Computed values

Formula, Symmetry, Case, Functional, Remark, Result
"F-transfer step from adsorbed SiHF2 to the Ir(100) surface, SiHF2* → SiHF* + F*", -, -, rev-vdW-DF2, not checked against measurements, reaction energy (each species adsorbed separately) 0.66 eV
TiSi2, Cmcm, "interstitial B, most stable site, B next to 3 Si and 2 Ti, B taken from α-rhombohedral B", r²SCAN, not checked against measurements, solution energy (without zero-point energy) 2.30 eV
MgO, Fm-3m, "Sc on Mg's site next to a vacancy of O, in its lowest form at each charge", DD-r2SCAN, the supercell may bias an open shell's anisotropy; not checked against measurements, "slope of the formation energy with tensile biaxial strain in the (001) plane (charge 0, minimum over orientations) -151 meV/%; slope of the formation energy with tensile biaxial strain in the (001) plane (charge 0, maximum over orientations) -78 meV/%; slope of the formation energy with tensile strain under uniaxial stress along [110] (charge 0, minimum over orientations) -71 meV/%; slope of the formation energy with tensile strain under uniaxial stress along [110] (charge 0, maximum over orientations) -37 meV/%"
Aurivillius-phase SBT, "Cmc2_1, no. 36", F_{i} defect, HSE, a lower state may be missing; the host's gap is unsure; the guest may have taken a host atom's site; this method missed its lab check, transition level above valence band (+4/+1) 1.09 eV; transition level below conduction band (+4/+1) 2.67 eV; transition level above valence band (+1/-1) 1.64 eV; transition level below conduction band (+1/-1) 2.12 eV
amorphous Ga-Zn oxide (Ga:Zn = 2:1), -, "Zn atom (bonded to 4 O; 2.59 Å from the defect) at an O vacancy holding one H (charge +1; as H on metal; the missing O was bonded to 2 Ga and 2 Zn; nearest metals Ga at 1.7 Å, Ga at 2.2 Å, Zn at 2.5 Å, Zn at 2.5 Å and Zn at 2.9 Å)", r²SCAN, such values missed their lab check; a learned potential made the glass, quadrupole coupling C_Q of ⁶⁷Zn 25.3 MHz; field-gradient asymmetry η 0.48
theta-aluminum oxide, "C2/m, no. 12", "(F_{O} + F_{O}) complex, charge +1, spin 1/2, on the O site with 3 Al at a mean 1.83 Å and the O site with 3 Al at a mean 1.79 Å, about C1 symmetry, nucleus: O with 4 Al at 1.79 to 2.00 Å, 3.27 Å from the atom with the most spin", HSE, this charge is never the stable one, isotropic ¹⁷O hyperfine coupling a -47.5 MHz; axial ¹⁷O hyperfine coupling b (A∥ = a + 2b) -5.32 MHz; quadrupole coupling eQVzz/h of ¹⁷O -1.04 MHz; field-gradient asymmetry η 0.43; net spin on the atom (in its Voronoi cell) 0.042 electrons; net s spin on the atom (in its PAW sphere) 0.005 electrons
an extra Rh atom in amorphous TiSi2O6, -, "charge +1, Fermi level at mid-gap, mean over cells' lowest sites", PBEsol on r2SCAN geometries, not checked against measurements; a learned potential made the glass; the glass settled further in some cells; this method may prefer other sites, solution energy (against bulk Rh) 2.50 eV; solution energy (against a free Rh atom) -4.17 eV
trigonal tellurium, -, Al_{i} defect, HSE, a lower state may be missing; a charge may not be stable; a further charge may be stable; this method missed its lab check, lowest stable charge -1 e
the gas-phase dissociative ionization e⁻ + YCl2(OSiMe3) → YCl(OSiMe3) + Cl⁺ + 2 e⁻, -, -, r2SCAN-D4//ωB97X-D3(BJ), not checked against measurements, thermochemical threshold energy at 0 K 18.31 eV
CdTe (F-43m) with In on 1.56% of the Cd sites (2.3×10²⁰ cm⁻³), -, "periodic array of neutral dopants, at the undoped r2SCAN+rVV10 lattice, site symmetry -43m", r²SCAN, not checked against measurements, mean nearest-neighbor distance of In 2.878 Å; displacement of In from the lattice site 0.00 Å; mean nearest-neighbor distance of the replaced atom in the undoped host 2.822 Å
indium gallium arsenide InGaAs2, -, "primary knock-on gallium atom, ZB with CuAu ordering, 4 As nearest neighbours, 144-atom cell, 0 K, PKA direction ~3° off [-1-1-1], 68° off the nearest-neighbour bond, straight-line miss distance 2.2 Å at the In atom 3.5 Å ahead, single run at 7.57 eV", r2SCAN molecular dynamics, -, distance of the struck atom from its site (at 58 fs) 2.24 Å; distance of the struck atom from its site (at 91.42 fs) 2.99 Å; distance of the struck atom from its site (at 135.01 fs) 3.53 Å; distance of the struck atom from its site (at 195.01 fs) 3.93 Å; distance of the struck atom from its site (at 292.51 fs) 4.14 Å; distance of the struck atom from its site (at 435.01 fs) 3.75 Å
"tetragonal phase of HfO2 (space group P42/nmc) with N and H substituted on 3.12% and 3.12% of the anion sites, respectively", -, "relaxed lattice, Hf32O60N2H2 simulation cell", GGA-PBEsol, not checked against measurements, mean optical permittivity 5.34
amorphous 10:1:1 indium-gallium-zinc oxide, -, "O atom (bonded to 4 In; 3.56 Å from the defect) at interstitial H (charge -1; as a hydroxyl; nearest metals In at 2.4 Å, In at 2.7 Å, In at 2.8 Å, Ga at 2.9 Å and In at 3.4 Å)", HSE06 on r2SCAN geometries, "such values missed their lab check; a learned potential made the glass; the structure isn't a minimum in HSE06; it may ionize in a larger cell; metals trap two of the electrons, and in HSE06 such forms are almost never as stable as charge +1; includes a lasting rearrangement of the glass", quadrupole coupling C_Q of ¹⁷O 2.04 MHz
clean (110) surface of molybdenum, -, "band of the rock of CH3 bonded to three Mo (mixed with the symmetric Mo-C stretch of CH3 bonded to three Mo; the lower in wavenumber of 2 such; one mode per cell) at the reacting site before the step Me* → CH2* + H* (earlier: Me is adsorbed alone), in-plane cell area of 1.1 nm²", r2SCAN+rVV10, such values missed their lab check in r2SCAN+rVV10, harmonic wavenumber 453 cm-1
amorphous 5:1:6 indium-gallium-zinc oxide, -, "Zn atom (bonded to 4 O; 2.43 Å from the defect) at interstitial H (charge -1; as a hydroxyl; nearest metals Zn at 2.4 Å, Zn at 2.4 Å, In at 2.6 Å, In at 2.7 Å and Ga at 3.1 Å)", HSE06 on r2SCAN geometries, "such values missed their lab check; a learned potential made the glass; it may ionize in a larger cell; metals trap two of the electrons, and in HSE06 such forms are almost never as stable as charge +1", quadrupole coupling C_Q of ⁶⁷Zn -16.9 MHz
interstitial hydrogen in amorphous indium tungsten oxide (In:W = 14:1), -, "156-atom model no. 2, EF = E_CBM, chemical potential from ½H2", HSE06 (relaxed in HSE06), a learned potential made the glass; not checked against measurements, "formation energy at the most stable site (charge +1) -1.06 eV; formation energy at the most stable site (charge -1, counting only the hydride at -1) 0.60 eV"